r2SCAN+rVV10 predicts that Cs2SnI2Cl4 (space group I4/mmm) has a hole effective mass in the ab plane of 2.1 m_0 and a hole effective mass along the c axis of 0.92 m_0.
DFT (r2SCAN) gives LaYPdSe3 (space group P21/m) a zz component of the La electric-field-gradient tensor in its principal axis system of 6.31 ×10²¹ V/m², an EFG asymmetry parameter η at the La site of 0.94, an absolute value of the nuclear quadrupole coupling constant of lanthanum of 31.4 MHz, a highest zero-field quadrupole resonance frequency of the La nuclei of 6.09 MHz, a zz component of the Y electric-field-gradient tensor in its principal axis system of -1.97 ×10²¹ V/m² and an EFG asymmetry parameter η at the Y site of 0.65.
DFT (r2SCAN) predicts that CoSc6Se5 (space group C2/m, No. 12) has an average atomic basin volume of cobalt from Bader analysis of 26.9 Å³, an average atomic basin volume of scandium from Bader analysis of 11.6 Å³ and an average atomic basin volume of selenium from Bader analysis of 29.9 Å³.
DFT (r2SCAN) predicts that Hf2Au8Al (space group Immm, No. 71) has a density of states at the Fermi level with spin-orbit coupling of 0.28 per eV per atom.